First-principles data

1. Au2Cu [P-62m]: DFT-LDA N(E) within ~0.4 eV of EF 0.301 states/eV per atom
2. TaV3Te8 [R-3m]: rev-vdW-DF2 N(E) within ~0.4 eV of EF 0.726 states/eV per atom, spin polarisation in the vicinity of the Fermi level 21.48 %, max. atomic spin moment ms 1.083 Bohr magnetons
3. Co8Sc3Zr [R3m]: HSE06 hybrid DFT N(E) within ~0.4 eV of EF 0.731 states/eV per atom
4. Au8In3La3 [C2/m], neutral Au vacancy (V_Au) (6-fold site), 28 atoms/cell: HSE06 hybrid DFT N(E) within ~0.4 eV of EF 0.457 states/eV per atom
5. Nb10Ti [C2/m], Sc atom occupying a Nb lattice site (Sc_Nb) (site 1 of 5), 1 out of 30: DFT (PBEsol) N(E) within ~0.4 eV of EF 1.425 states/eV per atom
6. Au4Ti [I4/m], Hf atom occupying an Au lattice site (Hf_Au), with 25% hafnium: HISS N(E) within ~0.4 eV of EF 0.413 states/eV per atom
7. NbWPtAl5 [Pmm2]: MS-B86bl N(E) within ~0.4 eV of EF 0.427 states/eV per atom
8. CGe5Si6 [Pm], Sn atom occupying a Ge lattice site (Sn_Ge) (site 2 of 5), 1 out of 20: r2SCAN meta-GGA N(E) within ~0.4 eV of EF 0.066 states/eV per atom
9. purple plague (AuAl2), Bi on the Al site, 1 out of 32: SG4 N(E) within ~0.4 eV of EF 0.314 states/eV per atom
10. Pt3S3SeTe2 [P3m1], neutral Te vacancy (V_Te) (site 2 of 2), 36 atoms/cell: HSE06+D3(BJ) N(E) within ~0.4 eV of EF 0.199 states/eV per atom
11. HfTaNbC3 [P4mm], neutral C vacancy (next to 1 Hf, 4 Nb and 1 Ta), 48-atom cell: HSE06 hybrid DFT N(E) within ~0.4 eV of EF 0.245 states/eV per atom
12. CuMgZr4 [P4/mmm]: r²SCAN-L N(E) within ~0.4 eV of EF 0.849 states/eV per atom